Calculated properties

With PBEsol+DMFT, we obtain for a neutral Ti-on-Ag antisite (site 2 of 2) in K2Ag2TiSe4 (C222) (36-atom cell) a largest lasting moment of a d shell in the paramagnet of 0.749 μB and a largest instantaneous moment of a d shell of 1.583 μB. With DFT-HSE06, we obtain for a neutral tin-on-silicon antisite defect (site 7 of 7) in CSi7Sn8 (#1) (32 atoms per supercell) a density of states within about 0.4 eV of the Fermi level of 0.096 states/eV per atom. With HSE12s, we obtain for a 2D sheet of ordered GaSe0.5S0.5 (#6) (layer number N = 1) a calculated smallest direct gap of 3.142 eV. With HISS, we obtain for germanium substituting for boron (site 1 of 4) in Al3AsB4N6 (#160) (doped with 6.25% germanium) a density of states within about 0.4 eV of the Fermi level of 0.050 states/eV per atom. With DFT-HSE06, we obtain for intermetallic ZrRh5Al4 (#123) (remark: doubtful: it includes the strain energy of another functional's geometry) a formation energy of -1.28 eV/atom. Calculations on the intermetallic Pd3In (311) surface (#221) (6.0 Å thick layer) with vdW-DF-C09 yield a density of states within about 0.2 eV of the Fermi level of 0.643 states/eV per atom. With PET-OMAD-S (machine-learned potential), we obtain for Ag2GeSi3Zr2 (#115) an energy of mixing from ZrAgGe2 and ZrAgSi2 in the P4/nmm structure of 7.581 meV/atom. With DD-RSH-CAM, we obtain for a neutral Pm interstitial in Pm2O3 (P-3m1) (30-atom cell) (remark: 4f levels left out) a calculated widest gap near the Fermi level of 4.215 eV and a calculated gap between filled and empty levels of 0.000 eV. With BEEF-vdW, we obtain for phosphorus substituting for sulfur (site 3 of 3) in GeS5Sc6 (#12) (1 of 20 replaced) a density of states within about 0.4 eV of the Fermi level of 0.465 states/eV per atom. With r2SCAN+rVV10, we obtain for the intermetallic MgTi2Mo (110) surface (#123) (11.4 Å thick layer) (remark: doubtful: it includes the strain energy of another functional's geometry) a surface energy of 2.10 J/m2. With MN15, we obtain for Al2B2O7V (#155) a calculated widest gap near the Fermi level of 5.104 eV, a calculated gap between filled and empty levels of 5.104 eV and a largest spin moment on one atom of 2.619 μB. With DFT-r2SCAN, we obtain for the intermetallic Hf2MnIr (110) surface (#123) (9.0 Å thick layer) (remark: doubtful) a density of states within about 0.2 eV of the Fermi level of 0.463 states/eV per atom. Calculations on the intermetallic Hf2Ti4In3 (100) surface (#12) (20.7 Å thick layer) with DFT-PBEsol yield a work function of 3.86 eV. Calculations on Co3RhAs4P4 (P1) with DFT-PBEsol yield a median energy of the optical transitions of 2.656 eV and an energy of mixing from RhAsP and CoAsP in the P21/c structure of 15.90 meV/atom. With DFT-PBEsol, we obtain for a (100) slab of NpNi2Ge2 (neptunium nickel germanide) (#139) (8.0 Å thick layer) (remark: not the ground state) a magnetic moment of 0.78 μB/atom. Calculations on the intermetallic CoAgCu4 (110) surface (#99) (3.7 Å thick layer) with DFT-PBEsol yield a density of states within about 0.2 eV of the Fermi level of 0.543 states/eV per atom and a largest spin moment on one atom of 1.849 μB. With DFT-r2SCAN, we obtain for nickel substituting for platinum in intermetallic ZrPtIn (#216) (1 of 8 replaced) a substitution energy of 1.43 eV. Calculations on a sheet of HfZrS2Te2 (P2/m) (3 layers) with HISS+SOC yield a work function of 5.15 eV. Calculations on Ag2HfS2Te (#12) with PET-OMAD-S (machine-learned potential) yield a volume of 24.6 Å³/atom. Calculations on Cd substituting for Y (next to 1 Sn and 5 Te) in Y4SnTe4 (C2/m) (4.17% Cd) with DFT-r2SCAN yield a lattice constant a of 14.70 Å, a lattice constant b of 4.357 Å, a lattice constant c of 10.81 Å, a mean distance from the doped site to its 6 nearest neighbours of 3.220 Å and a change in volume per atom of -0.002 %. Calculations on lithium substituting for vanadium in CsCl-type RuV (1 of 16 replaced) with DFT-r2SCAN yield a substitution energy of -0.83 eV. With HISS+SOC, we obtain for a neutral vacant selenium site in a sheet of SbSe3Si (30 atoms per supercell) an ionization potential of 5.79 eV. Calculations on lithium substituting for zinc (4-fold site) in dizinc titanate (#74) (1 of 8 replaced) with DFT-PBEsol (remark: doubtful) yield a net spin moment of the cell of 0.116 μB and a largest spin moment on one atom of 0.018 μB. With r2SCAN+rVV10, we obtain for a (100) slab of BaCoSi2 (barium cobalt silicide) (#59) (5.8 Å thick layer) a density of states within about 0.2 eV of the Fermi level of 0.737 states/eV per atom.